Calculated properties

## Y3Cu4Au2 in C2/m
DFT (r2SCAN) results
imaginary part of the interband dielectric function at 3 eV: 8.9
imaginary part of the interband dielectric function at 5 eV: 4.1

## Fr2TlBr4 in I4/mmm
r2SCAN+rVV10 results
imaginary part of the interband dielectric function at 3 eV: 0.57
imaginary part of the interband dielectric function at 5 eV: 0.27

## SrZn5 in Cmcm
DFT (r2SCAN) results
imaginary part of the interband dielectric function at 3 eV: 17
imaginary part of the interband dielectric function at 5 eV: 3.7

## BaNiZn11 in C2/m
DFT (r2SCAN) results
imaginary part of the interband dielectric function at 3 eV: 12
imaginary part of the interband dielectric function at 5 eV: 4.4

## Ca3Cu4Ga2 in C2/m
DFT (r2SCAN) results
imaginary part of the interband dielectric function at 0.5 eV: 81
imaginary part of the interband dielectric function at 0.75 eV: 65
imaginary part of the interband dielectric function at 1 eV: 40
imaginary part of the interband dielectric function at 1.25 eV: 25
imaginary part of the interband dielectric function at 1.5 eV: 16
imaginary part of the interband dielectric function at 2 eV: 10

## LaCrMnC2 in I-4m2
DFT (r2SCAN) results
imaginary part of the interband dielectric function at 0.5 eV: 26
imaginary part of the interband dielectric function at 0.75 eV: 41
imaginary part of the interband dielectric function at 1 eV: 35
imaginary part of the interband dielectric function at 1.25 eV: 30
imaginary part of the interband dielectric function at 1.5 eV: 28
imaginary part of the interband dielectric function at 2 eV: 16

## Ca4SiP in I41/amd
DFT (r2SCAN) results
imaginary part of the interband dielectric function at 3 eV: 8.3
imaginary part of the interband dielectric function at 5 eV: 8.2

## SrPt5 in P6/mmm
DFT (r2SCAN) results
imaginary part of the interband dielectric function at 0.5 eV: 112
imaginary part of the interband dielectric function at 0.75 eV: 55
imaginary part of the interband dielectric function at 1 eV: 52
imaginary part of the interband dielectric function at 1.25 eV: 39
imaginary part of the interband dielectric function at 1.5 eV: 28
imaginary part of the interband dielectric function at 2 eV: 20

## ordered Ga0.625Al0.375 in C2/m
DFT (r2SCAN) results
imaginary part of the interband dielectric function at 0.5 eV: 219
imaginary part of the interband dielectric function at 0.75 eV: 100
imaginary part of the interband dielectric function at 1 eV: 86
imaginary part of the interband dielectric function at 1.25 eV: 42
imaginary part of the interband dielectric function at 1.5 eV: 39
imaginary part of the interband dielectric function at 2 eV: 15

## Sr3Rh7P2 in R-3m
DFT (r2SCAN) results
imaginary part of the interband dielectric function at 0.5 eV: 73
imaginary part of the interband dielectric function at 0.75 eV: 52
imaginary part of the interband dielectric function at 1 eV: 31
imaginary part of the interband dielectric function at 1.25 eV: 28
imaginary part of the interband dielectric function at 1.5 eV: 23
imaginary part of the interband dielectric function at 2 eV: 14

## BaPt2AlSn in P21/m
DFT (r2SCAN) results
imaginary part of the interband dielectric function at 0.5 eV: 73
imaginary part of the interband dielectric function at 0.75 eV: 46
imaginary part of the interband dielectric function at 1 eV: 32
imaginary part of the interband dielectric function at 1.25 eV: 27
imaginary part of the interband dielectric function at 1.5 eV: 21
imaginary part of the interband dielectric function at 2 eV: 13

## CoIr5Ga4 in P4/mmm
DFT (r2SCAN) results
imaginary part of the interband dielectric function at 3 eV: 16
imaginary part of the interband dielectric function at 5 eV: 7.9

## Sc2Mg2Zn15 in R-3m
DFT (r2SCAN) results
imaginary part of the interband dielectric function at 3 eV: 20
imaginary part of the interband dielectric function at 5 eV: 4.3

## Ta8Co in I4/mmm
DFT (r2SCAN) results
imaginary part of the interband dielectric function at 3 eV: 16
imaginary part of the interband dielectric function at 5 eV: 13

## YScAs in I4/mmm
DFT (r2SCAN) results
imaginary part of the interband dielectric function at 0.5 eV: 17
imaginary part of the interband dielectric function at 0.75 eV: 14
imaginary part of the interband dielectric function at 1 eV: 17
imaginary part of the interband dielectric function at 1.25 eV: 16
imaginary part of the interband dielectric function at 1.5 eV: 14
imaginary part of the interband dielectric function at 2 eV: 9.4

## Sc2Pd3Ga in P-3m1
DFT (r2SCAN) results
imaginary part of the interband dielectric function at 0.5 eV: 91
imaginary part of the interband dielectric function at 0.75 eV: 52
imaginary part of the interband dielectric function at 1 eV: 33
imaginary part of the interband dielectric function at 1.25 eV: 18
imaginary part of the interband dielectric function at 1.5 eV: 9.9
imaginary part of the interband dielectric function at 2 eV: 6.0

## Zr4InC2P in P-6m2
DFT (r2SCAN) results
imaginary part of the interband dielectric function at 0.5 eV: 14
imaginary part of the interband dielectric function at 0.75 eV: 25
imaginary part of the interband dielectric function at 1 eV: 13
imaginary part of the interband dielectric function at 1.25 eV: 17
imaginary part of the interband dielectric function at 1.5 eV: 21
imaginary part of the interband dielectric function at 2 eV: 17

## Ag4AuIn in C2/m
DFT (r2SCAN) results
imaginary part of the interband dielectric function at 0.5 eV: 63
imaginary part of the interband dielectric function at 0.75 eV: 33
imaginary part of the interband dielectric function at 1 eV: 16
imaginary part of the interband dielectric function at 1.25 eV: 10
imaginary part of the interband dielectric function at 1.5 eV: 7.5
imaginary part of the interband dielectric function at 2 eV: 5.1

## Y2Zn2Al in Cmmm
DFT (r2SCAN) results
imaginary part of the interband dielectric function at 3 eV: 12
imaginary part of the interband dielectric function at 5 eV: 7.4

## Mn2NiSi in F-43m
DFT (r2SCAN) results
imaginary part of the interband dielectric function at 0.5 eV: 32
imaginary part of the interband dielectric function at 0.75 eV: 30
imaginary part of the interband dielectric function at 1 eV: 29
imaginary part of the interband dielectric function at 1.25 eV: 27
imaginary part of the interband dielectric function at 1.5 eV: 17
imaginary part of the interband dielectric function at 2 eV: 13

## MoRh4 in I4/m
DFT (r2SCAN) results
imaginary part of the interband dielectric function at 3 eV: 25
imaginary part of the interband dielectric function at 5 eV: 5.4

## RhZn3 in P63/mmc
DFT (r2SCAN) results
imaginary part of the interband dielectric function at 3 eV: 7.1
imaginary part of the interband dielectric function at 5 eV: 7.1

## Ti5Rh3 in Im-3m
DFT (r2SCAN) results
imaginary part of the interband dielectric function at 3 eV: 13
imaginary part of the interband dielectric function at 5 eV: 12

## Mg6Zn5Al in Cmmm
DFT (r2SCAN) results
imaginary part of the interband dielectric function at 0.5 eV: 108
imaginary part of the interband dielectric function at 0.75 eV: 89
imaginary part of the interband dielectric function at 1 eV: 59
imaginary part of the interband dielectric function at 1.25 eV: 28
imaginary part of the interband dielectric function at 1.5 eV: 14
imaginary part of the interband dielectric function at 2 eV: 15